According to r²SCAN+rVV10, a surface Rh atom (bonded to H and 9 Rh, and to N of the adsorbate; 0.1 Å above the adsorbate-free surface's top heavy atom) beside the adsorbed product of the step NH2* → NH* + H* (earlier: NH2 is adsorbed alone) on pristine Rh(111) (θ = 1.01 nm⁻²) (remark: the product may have lower forms) has a bond distance R(Rh–H) of 1.82 Å, a shortest Rh–Rh bond of 2.69 Å, a d_max(Rh–Rh) of 2.76 Å and a r(Rh_surf–N_ads) of 1.97 Å.